First-principles data

Crystal  Space group  Case  Theory  Remark  Result
amorphous In-Ga-Zn-O (In:Ga:Zn = 1:4:1)  -  O atom (neighbours Ga at 1.83 Å (which has 4 O), Ga at 1.90 Å (5 O), Zn at 2.20 Å (5 O)), quenched configuration 4, free of defects, after an energy-lowering rearrangement, broadening width 1 eV, measured ZnO peak used as the energy calibration standard  LAK with a full core hole on r2SCAN geometries  such values missed their lab check; a learned potential made the glass  O K-edge absorption onset at a cross section of 0.25 Mb 532.19 eV; E_centroid (O K-edge XAS, 528–548 eV) 538.44 eV; O K-edge XANES peak energy (peak 1 of 2) 534.9 eV; hν at the 2nd of 2 O K-edge absorption maxima 539.8 eV
alpha-Al2O3  R-3c  interstitial Ru, charge +3, spin 1/2, about C1 symmetry, nucleus: Al with 6 O at 1.85 to 1.99 Å, 3.37 Å from the atom with the most spin, the higher in isotropic coupling's size of 2 such  DD-PBE0 on HSE06 geometries  the isotropic part lacks core polarization  a_iso(²⁷Al) 8.43 MHz; ²⁷Al dipolar hyperfine coupling b (A_∥ = a_iso + 2b) 1.26 MHz
β-Si3N4(0001) slab with 6.0 F and 6.0 NH per nm² on its surface  -  N atom (in C2H6N; bonded to 2 C, and to Si of the surface) of reacted Zr(NMe2)4 (split into C6H18FN3Zr (with F from the slab, with no bond to the surface) and C2H6N (on Si)), at a coverage of 0.67/nm²  HSE06 ΔSCF on r2SCAN+rVV10 geometries  not checked against measurements; other products may be lower  ΔE_b(N 1s) vs. gas-phase Zr[N(CH3)2]4 (N bonded to 2 C and Zr) 0.96 eV
3C-carborundum  F-43m  Mo_Si, 3C polytype, charge +1, spin 1/2, about D2d symmetry, nucleus: Mo with 4 C at 1.98 Å, part of the defect and with the most spin  r2SCAN on HSE06 geometries  transition-metal guests' couplings missed their lab check; the orbital term is left out, and may be large  isotropic ⁹⁵Mo hyperfine coupling a 56.1 MHz; anisotropic ⁹⁵Mo hyperfine constant b (A∥ = a + 2b) 23.6 MHz
wurtzite zinc monoxide  -  Ag_Zn, defect charge -1, concentration 1e20 cm⁻³, carrier-phonon scattering not included  HSE06 (partly with r2SCAN force constants) + T-matrix and Boltzmann transport  the same calculation in r2SCAN missed its lab check on dopants that give free carriers; the defect's scattering is probably a little low; the longest shear waves are probably too slow  average phonon-defect scattering rate at 0.5 THz due to force-constant changes only 0.097 ns⁻¹; average phonon-defect scattering rate at 1 THz due to force-constant changes only 1.4 ns⁻¹
amorphous In-Ga-Zn-O (In:Ga:Zn = 5:1:6)  -  In atom (with a share of the trapped electrons; neighbours O at 2.10, 2.13, 2.22 and 2.27 Å; nearest metal Zn at 2.84 Å; 2.43 Å from the defect) at an O vacancy holding one H (charge -1; as H on metal; the missing O was bonded to 1 In and 2 Zn; nearest metals Zn at 1.9 Å, Zn at 2.0 Å, In at 2.4 Å, In at 2.7 Å and Zn at 2.8 Å)  r2SCAN meta-GGA  not checked against measurements; a learned potential made the glass; metals trap two of the electrons, and in HSE06 such forms are almost never as stable as charge +1; without the cell's charged background, about 0.2 eV higher per unit of positive charge; with the core hole its sign may differ  initial-state chemical shift of the In 1s binding energy from its mean in the defect-free film 0.48 eV; ΔE_B(In 1s, initial state) with respect to the same site in the defect-free cell 0.59 eV
ordered AlSb0.75As0.25  P-43m  Na_Al, atomically ordered alloy  r2SCAN+rVV10 with HSE06 band edges  spin-orbit coupling matters here, and is left out  double acceptor level (-1/-2) above E_v 0.74 eV; double acceptor level (-1/-2) below E_c 0.68 eV
monoclinic gallium sesquioxide  -  C_O–Be_Ga, charge 0, spin 1/2, on the Ga site with 4 O at a mean 1.84 Å and the O site with 3 Ga at a mean 1.87 Å, about C1 symmetry, nucleus: O with 1 C at 1.47 Å and 3 Ga at 1.99 to 2.23 Å, 1.47 Å from the atom with the most spin  HSE06 hybrid DFT  this charge is never the stable one  smallest-magnitude principal value of the ¹⁷O hyperfine tensor 0.55 MHz; intermediate-magnitude principal value of the ¹⁷O hyperfine tensor 2.48 MHz; ¹⁷O A-tensor eigenvalue of largest magnitude -25.7 MHz; core-polarization contribution to the ¹⁷O isotropic hyperfine coupling constant 5.44 MHz
the reaction CH2C* → CH2* + C* on Al/Cu-terminated η2-CuAl(001) (axes b < c < a)  -  -  r2SCAN+rVV10//rev-vdW-DF2  not checked against measurements  ΔE_rxn (species adsorbed separately) 0.31 eV
perovskite-phase BaTiO3 with Pb occupying 2 of the Ba sites in 8 formula units  -  SQS, no configurational averaging, zero stress, space group: Cm  DFT-LDA  not checked against measurements  computed energy band gap 1.96 eV
the reaction Sc(Me-amd)Cp2* → Sc(Me-amd)(Cp)* + (Cp)* on Al/Sc-terminated Al3Sc(111) precovered with 2.5 CH3CH(CH2)CH3 per nm²  -  2.03 nm² cell, Me-amd: N,N'-dimethylacetamidinate  optB88-vdW//rev-vdW-DF2  the same calculation in rev-vdW-DF2 missed its lab check on clean surfaces' barriers; the barrier may be far too high, as the path may not begin at the reactant's lowest pose; the barrier may be far too high, as the top wasn't joined to the reactant; any barrier to entering the layer is left out; no saddle, as the path falls straight to the products  E_max of the proposed path vs. gas-phase reactant -0.32 eV
Mo2C  Pbcn  Si on Mo's site  PBEsol on r2SCAN geometries  not checked against measurements  solution energy of Si relative to bulk Si and bulk Mo 1.76 eV
GaF3(01-12), fivefold site  -  reaction Ga* + 3 F* + N2H4(g) → Ga vacancy + GaF3(N2H4)(g) at a top Ga atom (originally bonded to 5 F), periodic surface cell, 2.01 nm² in area  r2SCAN+rVV10  not checked against measurements  overall ΔE per removed atom 2.96 eV
S-doped AlAs (F-43m, 3.4×10²⁰ cm⁻³, 1.56% of As sites substituted)  -  regularly spaced neutral dopants, constrained to the pristine r2SCAN cell, no SO coupling  TASK on r2SCAN geometries  not checked against measurements  v_doped/v_undoped (band velocity at the Fermi surface, supercell folding corrected) 1; Bloch spectral weight of the unfolded band at the Fermi level E_F 96 %; S-projected weight of the band at E_F 2.3 %; Fermi-surface band character from the original atom on the dopant site, before substitution 0.7 %
Rh(111) with no preadsorbed species  -  band of the antisymmetric Rh-N stretch of NH bonded to N and two Rh (one mode per cell) at the reacting site after the step N2H4 → NHNH2* + H* (N2H4 dissociates at a bond to H), computational cell 1.0 nm² in area  DFT (PBEsol)  not checked against measurements; the product may have lower forms  infrared band strength per cell for out-of-plane polarisation 0.0 km/mol
Ti2CN  I4_1/amd  Cl trapped at a vacancy of C  RPBE on rescaled r2SCAN geometries  not checked against measurements; the lowest interstitial has a host atom off its site, which may take a high barrier to reach; in the undisturbed crystal it would dissolve less, bind to vacancies much more strongly and perhaps move faster; the small cell strains the interstitial, raising its energy; the lone vacancy reconstructs, with one N atom moved from its own site to a site of C  log₁₀(N_vac/N_host) for a trapped Cl fraction of 0.5 at T = 100 °C -70.6; log₁₀(N_vac/N_host) for a trapped Cl fraction of 0.5 at T = 400 °C -39.0; log₁₀(N_vac/N_host) for a trapped Cl fraction of 0.5 at T = 800 °C -24.3
h-BN  P63/mmc  B on N's site, at the measured lattice, charge +1, spin 1/2, about C1 symmetry, nucleus: B with 2 N at 1.44 to 1.45 Å and 1 B at 1.69 Å, 1.69 Å from the atom with the most spin  PBEsol on HSE06 geometries  the state is in doubt  a_iso(¹¹B) -6.30 MHz; dipolar hyperfine coupling T of ¹¹B (A∥ = a_iso + 2T) 2.37 MHz; ¹¹B nuclear quadrupole coupling eQV_zz/h 4.17 MHz; spin-up minus spin-down electron count in the atom's Voronoi cell 0.014 electrons
third transition state in the aqueous cleavage of the B-N bond of B(NH2)2-NHB(NH2)2 (a cluster model of boron nitride) by HF with H3O⁺  -  3 further explicit waters, etchant at 1 mol/L, its parts already together, associative path; at this point: H transfer  ωB97M-V/SMD//B3LYP-D4  -  Wiberg bond order (WBO) of the boron–nitrogen bond to the leaving group 0.77; partial charge on the central B from IAO population analysis 0.91 e; charge of the departing N atom in the intrinsic atomic orbital basis -0.78 e
YF3(010)  -  reaction Y* + CO(g) → Y(CO)* at a top Y atom (originally bonded to 8 F), 1.66 nm² cell  rev-vdW-DF2//r2SCAN+rVV10  not checked against measurements  ligand-uptake reaction energy -0.38 eV
wurtzite aluminium nitride  -  Ti_Al–Be_Al, ground-state configuration in each charge state  HSE06 hybrid DFT  not checked against measurements  P_min (q = -1, E_F at VBM), lowest principal value of the elastic dipole tensor P_ij (P > 0 for expansion) -9.1 eV; elastic dipole tensor, middle principal component, q = -1, E_F at VBM, positive if the defect expands the lattice 5.5 eV; P_1 in the -1 charge state for E_F = E_v (elastic dipole principal values ordered P_1 ≥ P_2 ≥ P_3, positive for dilatation of the crystal) 7.2 eV
vacant O site near the interface of SiO2 on the (001) surface of Si0.75Ge0.25 strained to Si  -  5.7 Å into the amorphous SiO2 from interface 1, total charge 0, reaction: Si-Si + NH3 → Si-NH2 + H-Si  r2SCAN + harmonic transition-state theory  one path at one site in one model; an end point may not be fully relaxed; may include a change elsewhere in the stack; only H's modes are counted, with one too many at the saddle; no tunnelling; not checked against measurements  forward-rate isotope ratio, H over D, at T = 125 °C 1.2; forward-rate isotope ratio, H over D, at T = 400 °C 1.1; ratio of reverse rate constants for H and D, k_r(H)/k_r(D), at 125 °C 0.6; ratio of reverse rate constants for H and D, k_r(H)/k_r(D), at 400 °C 0.7
unsaturated bond on a Ga atom bonded to three As atoms, close to the interface of Al2O3 on In0.5Ga0.5As(110)  -  0.8 Å into the In0.5Ga0.5As from interface 2, the lower (110) face of In0.5Ga0.5As against Al2O3, total charge +1, reaction: Ga-H + H in a bond of the channel → bare Ga + H2  HSE06 hybrid DFT  one path at one site in one model; the bonds that change differ from those named; not checked against measurements  initial-state energy relative to an isolated neutral dangling bond, gas-phase H2 and a hole at the valence-band maximum of In0.5Ga0.5As -0.91 eV; saddle-point energy referenced to the lone neutral dangling bond, a free H2 molecule and a hole at the In0.5Ga0.5As VBM 0.02 eV; energy of the final state with respect to the bare neutral dangling bond, a free H2 molecule and a hole at the In0.5Ga0.5As valence band maximum -1.18 eV
In2O3 (amorphous)  -  O atom (bonded to 4 In at 2.12 to 2.25 Å), non-defective cell, melt-quench realization 6  r2SCAN meta-GGA  such values missed their lab check; a learned potential made the glass  C_Q(¹⁷O) -2.28 MHz; quadrupolar asymmetry parameter η_Q 0.33
NiAl  Pm-3m  Cr on Ni's site  optB86b-vdW on r2SCAN geometries  not checked against measurements  solution energy of Cr relative to bulk Cr and bulk Ni 1.83 eV